First-principles data

Within B3LYP-D4/C-PCM, the first intermediate in the aqueous cleavage of the Si-N bond of SiF3-N(CH3)SiH3 (a cluster model of SiCN) by H3PO4 (3 further explicit waters, etchant at 1 mol/L, associative path; at this point: adduct) is found to have a length of the Si–N bond to the leaving group of 1.717 Å, a Si-O bond length (entering group) of 1.832 Å and an entering group–reaction centre–leaving group bond angle of 89 degrees. the sixth transition state in the aqueous cleavage of the Si-N bond of Si(NH2)2(OH)-N(SiH3)2 (a cluster model of silicon nitride) by H2F3⁻ (3 further explicit waters, etchant at 1 mol/L, associative path; at this point: Si-N breaks) was studied in B3LYP-D4/C-PCM, where its length of the Si–N bond to the leaving group equals 2.444 Å and its magnitude of the imaginary frequency ν‡ equals 106 cm⁻¹. Within B3LYP-D4/C-PCM, the second intermediate in the aqueous cleavage of the Si-N bond of SiCl(OH)2-NHSiH3 (a cluster model of nitride with leftover Cl) by F⁻ (3 further explicit waters, etchant at 1 mol/L, associative path; at this point: adduct) is found to have a length of the Si–N bond to the leaving group of 1.918 Å, a Si-F bond length (entering group) of 1.634 Å and an entering group–reaction centre–leaving group bond angle of 89 degrees. Within B3LYP-D4/C-PCM, the transition state of the second step of aqueous silicon–nitrogen bond cleavage by OH⁻ in the silicon nitride model compound SiF3–N(SiH3)2 (1 further explicit water, etchant at 1 mol/L, associative path; at this point: Si-N breaks and 2 H transfers) is found to have a length of the Si–N bond to the leaving group of 2.010 Å and a magnitude of the imaginary frequency ν‡ of 186 cm⁻¹. the third transition state in the aqueous cleavage of the Si-N bond of SiF3-N(SiH3)2 (a cluster model of silicon nitride) by H3PO4 (no further explicit waters, etchant at 1 mol/L, associative path; at this point: Si-N breaks) was studied in B3LYP-D4/C-PCM, where its length of the Si–N bond to the leaving group equals 2.547 Å and its magnitude of the imaginary frequency ν‡ equals 110 cm⁻¹. the transition state of the second step of aqueous silicon–nitrogen bond cleavage by HF2⁻ in the silicon nitride model compound Si(NH2)2(OH)–NHSiH3 (6 further explicit waters, etchant at 1 mol/L, associative path; at this point: 3 H transfers) was studied in B3LYP-D4/C-PCM, where its length of the Si–N bond to the leaving group equals 1.814 Å and its magnitude of the imaginary frequency ν‡ equals 1078 cm⁻¹. the reactant complex of the gas-phase addition MoO2Cl2 + SiH3N(CH3)2 → MoO(N(CH3)2)(SiH3O)Cl2 (singlet) was studied in ωB97X-D3(BJ), where its scissile Si–N bond distance equals 1.81 Å, its Mayer bond order of the Si–N bond broken in the reaction equals 0.81, its Mo–N distance (bond formed in the reaction) equals 2.31 Å, its Mayer bond order (MBO) of the Mo–N bond created during the reaction equals 0.42, its Si–O distance (bond formed in the reaction) equals 3.44 Å and its Mayer bond order (MBO) of the Si–O bond created during the reaction equals 0.00. Within B3LYP-D4/C-PCM, the third transition state for hydrolysis of the Si-N bond of SiF3-NHBH2, a cluster model of SiBN, by water assisted by H3PO4 in aqueous solution (3 further explicit waters, etchant at 1 mol/L, associative path; at this point: H transfer) is found to have a length of the Si–N bond to the leaving group of 1.826 Å and a magnitude of the imaginary frequency ν‡ of 778 cm⁻¹. the third activated complex formed as the OH⁻ ion breaks the Si–N bond of Si(NH2)2F-NHSiH3 (a cluster mimicking silicon nitride) in aqueous solution (6 further explicit waters, etchant at 1 mol/L, associative path; at this point: Si-N breaks and H transfer) was studied in B3LYP-D4/C-PCM, where its length of the Si–N bond to the leaving group equals 2.105 Å and its magnitude of the imaginary frequency ν‡ equals 572 cm⁻¹. Within B3LYP-D4/C-PCM, the third intermediate in the aqueous cleavage of the Si-N bond of SiF3-N(SiH3)2 (a cluster model of silicon nitride) by acid hydrolysis with H3O⁺ (6 further explicit waters, etchant at 1 mol/L, associative path; at this point: adduct) is found to have a length of the Si–N bond to the leaving group of 1.951 Å, a Si-O bond length (entering group) of 1.653 Å and an entering group–reaction centre–leaving group bond angle of 88 degrees. transition state 2 of the aqueous SiF3-N(SiH3)2 + HF reaction (Si-N cleavage, silicon nitride cluster model) (2 further explicit waters, etchant at 1 mol/L, associative path; at this point: 2 H transfers) was studied in B3LYP-D4/C-PCM, where its length of the Si–N bond to the leaving group equals 1.805 Å and its magnitude of the imaginary frequency ν‡ equals 1026 cm⁻¹. Within B3LYP-D4/C-PCM, the intermediate in the aqueous cleavage of the Si-N bond of Si(OH)3-NH2 (a cluster model of silicon nitride) by H3PO4 (6 further explicit waters, etchant at 1 mol/L, associative path; at this point: adduct) is found to have a length of the Si–N bond to the leaving group of 1.967 Å. Within B3LYP-D4/C-PCM, the first intermediate in the aqueous cleavage of the Si-N bond of Si(NH2)2(OH)-NH2 (a cluster model of silicon nitride) by two HF (3 further explicit waters, etchant at 1 mol/L, its parts already together, associative path; at this point: adduct) is found to have a length of the Si–N bond to the leaving group of 2.002 Å, a Si-F bond length (entering group) of 1.703 Å and an entering group–reaction centre–leaving group bond angle of 179 degrees. the fourth transition state in the aqueous cleavage of the Si-N bond of SiF3-NHSiH3 (a cluster model of silicon nitride) by H3PO4 (6 further explicit waters, etchant at 1 mol/L, associative path; at this point: H transfer) was studied in B3LYP-D4/C-PCM, where its length of the Si–N bond to the leaving group equals 1.964 Å and its magnitude of the imaginary frequency ν‡ equals 551 cm⁻¹. Within B3LYP-D4/C-PCM, the third intermediate in the aqueous cleavage of the Si-N bond of Si(OH)3-NHSiH3 (a cluster model of silicon nitride) by F⁻ (4 further explicit waters, etchant at 1 mol/L, associative path; at this point: adduct) is found to have a length of the Si–N bond to the leaving group of 2.089 Å, a Si-F bond length (entering group) of 1.720 Å and an entering group–reaction centre–leaving group bond angle of 171 degrees. the transition state of the gas-phase ligand exchange Zr(N(CH3)2)4 + SiH2Cl2 → Zr(N(CH3)2)3Cl + SiH2ClN(CH3)2 (singlet path, step 2 of 2) was studied in ωB97X-D3(BJ), where its Si–N distance (bond formed in the reaction) equals 1.88 Å and its Mayer bond order (MBO) of the Si–N bond created during the reaction equals 0.71.